First-principles data

Formula	Space group	Theory	Result
Mg3Al2SnTe8	P-4	r2SCAN+rVV10	net magnetic moment μ 0.00 μB per atom
TiTa3	Immm, No. 71	r2SCAN meta-GGA	ρ_calc 13.76 g/cm3; energy above the lowest-energy combination of other phases 66 meV per atom; cohesive energy (E_coh) 7.08 eV/atom; DOS at the Fermi level 1.47 per eV per atom
Xe(100) (Fm-3m)/Ca3BiN(100) (Pm-3m) interface	-	r2SCAN+rVV10	separation work 0.133 J/m2; shortest interatomic distance across the interface 3.51 angstrom; interface dipole (ID) -0.469 eV
Li2O(111) (Fm-3m)/CeO2(111) (Fm-3m)	-	r2SCAN+rVV10 with HSE06 band edges	Ev(Li2O) - Ev(CeO2) 1.40 eV; Ec(Li2O) - Ec(CeO2) 4.59 eV